When a Zn atom (with a share of the trapped electrons; neighbours O at 1.96 and 1.97 Å; nearest metal Zn at 2.42 Å; 1.66 Å from the defect) at an O vacancy holding one H (charge -1; as H on metal; the missing O was bonded to 4 Zn; nearest metals Zn at 1.5 Å, Zn at 1.7 Å, In at 2.1 Å, Zn at 2.7 Å and Zn at 3.3 Å) in amorphous indium gallium zinc oxide with an atomic ratio of In:Ga:Zn = 1:1:4 is calculated with LAK on r2SCAN geometries (remark: such values missed their lab check; a learned potential made the glass; it may ionize in a larger cell; metals trap two of the electrons, and in HSE06 such forms are almost never as stable as charge +1), the quadrupole coupling C_Q of ⁶⁷Zn is 38.8 MHz and the field-gradient asymmetry η is 0.33. We ran LAK on r2SCAN geometries on a Zn atom (bonded to 5 O at 1.92 to 2.24 Å) in low-density non-crystalline InGaZnO₄ (mass density 5.53 g/cm³) (sample 6, generated by quenching, no defect introduced) (remark: such values missed their lab check; a learned potential made the glass) and found that its quadrupole coupling C_Q of ⁶⁷Zn is -23.9 MHz. We ran r²SCAN on a Zn atom (bonded to 4 O; 1.74 Å from the defect) at an O vacancy (charge +2; the missing O was bonded to 1 In and 3 Zn; nearest metals Zn at 1.7 Å, In at 2.0 Å, Zn at 2.6 Å, Zn at 3.1 Å and Zn at 3.2 Å) in amorphous In-Zn oxide (In:Zn = 1:3) (remark: such values missed their lab check; a learned potential made the glass) and found that its quadrupole coupling C_Q of ⁶⁷Zn is 14.2 MHz and its field-gradient asymmetry η is 0.61. We ran r2SCAN with semicore states on a Zn atom (bonded to 4 O at 1.94 to 2.04 Å) in amorphous indium gallium zinc oxide with an atomic ratio of In:Ga:Zn = 1:1:2 (sample 3, generated by quenching, no defect introduced) (remark: such values missed their lab check; a learned potential made the glass) and found that its quadrupole coupling C_Q of ⁶⁷Zn is -14.0 MHz. We ran HSE06 on r2SCAN geometries on a Zn atom (bonded to 4 O at 1.94 to 2.07 Å) in amorphous indium gallium zinc oxide with an atomic ratio of In:Ga:Zn = 5:1:6 (sample 4, generated by quenching, no defect introduced) (remark: such values missed their lab check; a learned potential made the glass) and found that its quadrupole coupling C_Q of ⁶⁷Zn is -25.0 MHz. When a Zn atom (neighbours O at 1.98, 2.07 and 2.14 Å; H at 1.86 Å; nearest metal Ga at 2.50 Å; 1.41 Å from the defect) at an O vacancy holding one H (charge -1; as H on metal; the missing O was bonded to 1 In, 1 Ga and 2 Zn; nearest metals Zn at 1.4 Å, Ga at 1.6 Å, Zn at 2.3 Å, In at 2.4 Å and Ga at 3.4 Å) in amorphous indium gallium zinc oxide with an atomic ratio of In:Ga:Zn = 1:3:2 is calculated with HSE06 on r2SCAN geometries (remark: such values missed their lab check; a learned potential made the glass; it may ionize in a larger cell; metals trap two of the electrons, and in HSE06 such forms are almost never as stable as charge +1; the sign means little, as η is near 1), the quadrupole coupling C_Q of ⁶⁷Zn is 11.5 MHz and the field-gradient asymmetry η is 1. We ran r²SCAN on a Zn atom (neighbours O at 1.88, 1.93, 2.01 and 2.03 Å; nearest metal Zn at 3.03 Å; 2.42 Å from the defect) at interstitial H (charge +1; as a hydroxyl; nearest metals Ga at 2.4 Å, Zn at 2.4 Å, Zn at 2.6 Å, Ga at 3.2 Å and Zn at 3.4 Å) in amorphous indium gallium zinc oxide with an atomic ratio of In:Ga:Zn = 1:3:6 (remark: such values missed their lab check; a learned potential made the glass) and found that its quadrupole coupling C_Q of ⁶⁷Zn is -23.2 MHz and its field-gradient asymmetry η is 0.69. We ran r²SCAN on a Zn atom (bonded to 4 O at 1.94 to 2.08 Å) in amorphous GaZnO_x (Ga/Zn = 1/5) (sample 1, generated by quenching, no defect introduced) (remark: such values missed their lab check; a learned potential made the glass) and found that its quadrupole coupling C_Q of ⁶⁷Zn is 12.7 MHz and its field-gradient asymmetry η is 0.56.